DFT results

formula  case  method  remark  energy of the proposed path's top above the separately adsorbed products [eV]
the reaction SiCl4* → SiCl3* + Cl* on Si-terminated Mo3Si(110) precovered with 14.8 F per nm²  1.35 nm² cell  r2SCAN+rVV10//rev-vdW-DF2  the same calculation in rev-vdW-DF2 missed its lab check on clean surfaces' barriers; the surface itself rearranges; the layer rearranges into a higher form than its reference, and a lower one may exist; the layer has a lower arrangement that the search missed; the barrier may be too high, as the path starts above the reactants' lowest state; may include a further rebuilding of the surface; no saddle was found on the path  2.21